Computed values

Formula  Space group  Theory  Result  lab value
GdYV2O8  I-4m2  r2SCAN shifted to the HSE06 gap  RI (long-wavelength limit) 2.04; clamped-ion dielectric permittivity ε(∞) 4.15; refractive index at a wavelength of 589 nm 2.09; optical birefringence (λ → ∞) 0.164; birefringence at 589 nm 0.179; Abbe number (ν<sub>d</sub>) 28  -
monoclinic Rb<sub>3</sub>Tm<sub>2</sub>ScTe<sub>6</sub>  #12  r2SCAN+rVV10 shifted to the HSE06 gap  RI (long-wavelength limit) 2.48; clamped-ion dielectric permittivity ε(∞) 6.16; refractive index at a wavelength of 589 nm 2.77; optical birefringence (λ → ∞) 0.163; birefringence at 589 nm 0.300; direct absorption onset at α = 1 μm⁻¹ 2.62 eV  -
monoclinic La<sub>7</sub>Y<sub>5</sub>Nb<sub>4</sub>O<sub>28</sub>  #6  r2SCAN shifted to the HSE06 gap  RI (long-wavelength limit) 2.07; clamped-ion dielectric permittivity ε(∞) 4.27; refractive index at a wavelength of 589 nm 2.11; optical birefringence (λ → ∞) 0.052; birefringence at 589 nm 0.058; Abbe number (ν<sub>d</sub>) 32  -
Bi2O3  Pm  r2SCAN shifted to the HSE06 gap  RI (long-wavelength limit) 2.38; clamped-ion dielectric permittivity ε(∞) 5.65; refractive index at a wavelength of 589 nm 2.51; optical birefringence (λ → ∞) 0.167; birefringence at 589 nm 0.214; Abbe number (ν<sub>d</sub>) 14  Bi2O3 (cubic): refractive index 2.42 (at 589 nm)